First-principles data

LAK ΔSCF on r2SCAN geometries run on low-density a-InGaZnO4 model with ρ = 5.53 g·cm⁻³, O atom (neighbours Ga at 1.85 Å (which has 4 O), Ga at 1.87 Å (4 O), Zn at 1.96 Å (4 O)), quenched structure 4, no defects (remark: not checked against measurements; a learned potential made the glass) finished: O 1s core-level shift (CLS) from the mean O binding energy in the pristine film = 0.65 eV